Simulation summary

| formula | space group | theory | ΔHf [eV atom⁻¹] |
|---|---|---|---|
| Ag3Te2 | P-421m | HSE06 | -0.10 |
| Hg2CaSe3 | Imm2 | r2SCAN+rVV10 | -0.79 |
| Bi3NdO4Cl4 | Pmm2 | r2SCAN | -1.92 |
| SnAgLa3S7 | P63 | HSE06+D3 | -1.78 |
| Hg6Sb5Br7 | Pa-3 | r2SCAN+rVV10 | -0.40 |
| Sc5SiTe5 | C2/m | r2SCAN+rVV10 | -1.31 |
| Nb5ZrC6 | C2/m | r2SCAN | -0.70 |
| HfCoGe | P-62m | r2SCAN | -0.63 |